Within r²SCAN, HfNbTi2Si4 (No. 47) (at 7.5 GPa) is found to have a lattice parameter a of 3.595 angstrom, a b of 4.366 angstrom, a c-axis lattice parameter of 7.525 angstrom, a ρ_calc of 6.741 g/cm³, an average nearest-neighbor distance ⟨dNN⟩ of 2.575 angstrom and a minimum distance from Si to its nearest neighbors of 2.541 angstrom.